Computed values

Compound & Symmetry & Method & Remark & Highest phonon wavenumber at q = 0 (without LO–TO splitting) [cm⁻¹] \\
\hline
AgBiF4 & P4/mmm & PET-MAD-S 1.6 (machine-learned potential) & without LO-TO splitting & 376 \\
SrPt2GaGe & P4/nmm & PET-OMat-S (machine-learned potential) & without LO-TO splitting & 201 \\
FeCoPt2 & I4/mmm & EAM (force field) & without LO-TO splitting & 240 \\
SrGeN2 & P21/c & DFT-PBEsol & without LO-TO splitting & 828 \\